{"compound": "MgGeP₂ (magnesium germanium diphosphide)", "space_group": "I4̄2d, No. 122", "system": "(110) slab, film thickness 6.2 Å", "method": "DFT-PBEsol", "ionization energy [eV]": 5.12}
{"compound": "MgSnO3", "system": "(0001) film, about 10 Å thick, with Zn for the outermost Mg", "method": "DFT-PBE", "ionization energy [eV]": 6.92}
{"compound": "beta-gallia", "space_group": "C2/m, No. 12", "system": "(100) slab, film thickness 11.9 Å", "method": "DFT-PBEsol", "ionization energy [eV]": 7.07}
{"compound": "InSb (indium monoantimonide)", "system": "(110) surface slab, thickness ≈ 9 Å", "method": "r2SCAN+rVV10", "ionization energy [eV]": 4.76}